## rhombohedral niobium disulphide (R-3m), under uniaxial strain of +3% in the [1-100] direction
OFR2 results
DOS within ~0.2 eV of EF: 0.649 states/eV per atom
average vF: 4.151 10⁵ m/s